Calculations on Ag3As11 (Cm) (+1% biaxial strain in the (001) plane) with HSE06 hybrid DFT yield a frequency of the lowest Γ-point optical mode (negative values denote imaginary frequencies) of 37.69 1/cm.
Calculations on HfZrTiTeS5 (P1) with r2SCAN+D3(BJ) yield an average distance d_avg from Te to the 3 nearest atoms of 2.849 Å.
With SCAN+rVV10, we obtain for PdPtTi6 (#200) a cell volume per atom of 15.7 Å³ per atom.
With GAM, we obtain for Na3HCl2 (P-3m1) an E_f of -1.18 eV per atom.
With r2SCAN meta-GGA, we obtain for Mg2Be2Se3Te (#160) a static k value of 8.6.
Calculations on AlInSrGe2 (#156) with GGA-PBEsol yield an elastic stiffness c33 of 82.83 GPa, an elastic stiffness c44 of 25.17 GPa, a Drude plasma energy ħω_p averaged over directions of 2.064 eV, a Drude plasma energy ħω_p along the c axis of 1.515 eV, an orientationally averaged ρλ figure of merit of 67.49 10⁻¹⁶ Ω m² and an ab-plane ρ × λ of 57.38 10⁻¹⁶ Ω m².
Calculations on V4GeSiN2 (P-6m2) with GGA-PBEsol yield an electron-phonon resistivity at 300 K of 38.7 micro-ohm cm.
Calculations on CuK5O2Te (#123) with GGA-PBEsol yield a calculated electronic band gap of 1.12 eV.
With r2SCAN-L, we obtain for Sr4AsBiO (#107) a cell volume per atom of 29.8 Å³ per atom.
With GFN1-xTB (tight binding), we obtain for PbSn8Si (#82) (remark: without LO-TO splitting) a highest-frequency Γ mode without LO–TO splitting of 331 1/cm.
With MACE-MPA-0 (machine-learned potential), we obtain for PdTiZr (#129) a cell volume per atom of 18.2 Å³ per atom.
With GGA-PBEsol, we obtain for AgAsSnS4 (#74) (remark: without LO-TO splitting) a highest-frequency Γ mode without LO–TO splitting of 337 1/cm.
With HSE06+D3(BJ), we obtain for Al2Te2BrI (#1) a calculated electronic band gap of 2.60 eV.
With MACE-MPA-0 (machine-learned potential), we obtain for ZnCd2MgS3O (#6) a B0 of 61 GPa.
With GGA-PBEsol, we obtain for LuAsS2 (#8) a crystal density of 5.253 g/cm³, an average nearest-neighbor distance of 2.450 Å, a length of lattice vector a of 15.73 Å, a b-axis lattice constant of 3.804 Å, a c of 6.701 Å and a conventional-cell β of 98.21 deg.
Calculations on GaSbO4 (P21/c) with GGA-PBEsol yield a cell volume per atom of 10.9 Å³ per atom.